DFT results

We ran r²SCAN+rVV10 on cubic TiN(100) with a hexagonal TaB₂(10-11) overlayer and found that its ideal work of separation is 1.83 J m-2, its shortest interfacial contact distance is 2.32 Å and its Φ(TaB₂) − Φ(TiN) is 1.66 eV.
When hexagonal Zr(0001) with a hexagonal YGa₂(10-11) overlayer is calculated with r²SCAN+rVV10, the ideal work of separation is 2.85 J m-2, the shortest interfacial contact distance is 2.80 Å and the Φ(YGa₂) − Φ(Zr) is -0.260 eV.
We ran r²SCAN+rVV10 on I4/mmm In(101) on P63mc MoN(11-20), fit 2 and found that its ideal work of separation is 2.03 J m-2, its shortest interfacial contact distance is 2.27 Å and its Φ(In) − Φ(MoN) is -0.134 eV.
When tetragonal BaSe₃(100) with a cubic Au(110) overlayer, fit 3 is calculated with r²SCAN+rVV10 (remark: this method failed a lab check: work of separation), the ideal work of separation is 0.996 J m-2.